DFT results

Ni3O2(BO3) [Pbam] was studied in hybrid DFT (HSE06) (remark: the magnetic order is undecided), where its net magnetic moment equals 0.33 μB/atom. ScAl2Ge2 [P-3m1] was studied in DFT (r2SCAN), where its net magnetic moment equals 0.00 μB/atom. Within r2SCAN+rVV10, Sc2GeO5 [C2/c] is found to have a net magnetic moment of 0.00 μB/atom. Sr2IrSi [R3m] was studied in DFT (r2SCAN), where its net magnetic moment equals 0.00 μB/atom.